Calculated properties

PET-OMAD-S+D3(BJ) (machine-learned potential) run on ZnCd3S4 in P-43m finished: bulk elastic modulus = 69 GPa
HSE06@PBE run on (110)-oriented B1 PbTe surface, 9.1 Å thin film finished: ionization energy = 4.95 eV; vs lab value: PbTe (Fm-3m): ionisation energy 5 eV (photoemission threshold)
r²SCAN+D4 run on ordered In0.5Ga0.5Se in P63mc, no. 186, isolated sheet, 1L nanosheet finished: cleavage energy Ecl = 0.22 J/m²
DFT (r2SCAN) run on ordered Hf0.5Zr0.5N in I41/amd, no. 141, neutral zirconium vacancy, calculated in a cell of 32 atoms finished: electronic DOS in a window of about ±0.4 eV centered on the Fermi energy = 0.257 states/eV per atom